PBEsol run on InHgBi2Sb2 (Pm) finished: lowest q = 0 optical phonon frequency ν_opt (minus sign if imaginary) = 23.87 cm-1
PBEsol run on NaLuTe2 (R-3m) finished: lowest q = 0 optical phonon frequency ν_opt (minus sign if imaginary) = 94.54 cm-1, mean electronic dielectric constant ε_∞ = 7.861, κ_l,avg (300 K) = 1.831 W m-1 K-1, basal-plane (⊥ c) lattice thermal conductivity at T = 300 K = 2.205 W m-1 K-1, κ_L,c(300 K) = 1.083 W m-1 K-1, average lattice thermal conductivity of the isotopically pure crystal at 300 K = 1.847 W m-1 K-1
PET-OMat-S (machine-learned potential) run on ZrZnIn2 (P4/mmm) finished: lowest q = 0 optical phonon frequency ν_opt (minus sign if imaginary) = 95.93 cm-1
PBEsol run on Ba3SrHf4O12 (Amm2) finished: lowest q = 0 optical phonon frequency ν_opt (minus sign if imaginary) = 27.87 cm-1, mean electronic dielectric constant ε_∞ = 4.698, directionally averaged long-wavelength refractive index = 2.167
PET-MAD-S 1.6 (machine-learned potential) run on LiCu2BiS4 (I-42m), +1.5% (001) biaxial strain, out-of-plane dimension fixed finished: lowest q = 0 optical phonon frequency ν_opt (minus sign if imaginary) = 77.22 cm-1
PBEsol run on AgScMnCl6 (P312), lattice parameters set to KScMnCl6 values finished: lowest q = 0 optical phonon frequency ν_opt (minus sign if imaginary) = -62.59 cm-1
PET-OMat-S (machine-learned potential) run on In4Ga2As3Sb3 (P3m1) finished: lowest q = 0 optical phonon frequency ν_opt (minus sign if imaginary) = 23.65 cm-1
EAM (force field) run on Au5Cu4 (I4/mmm) (remark: doubtful: it relaxed to a cell whose proportions differ from the given one's by over 8%) finished: lowest q = 0 optical phonon frequency ν_opt (minus sign if imaginary) = 70.42 cm-1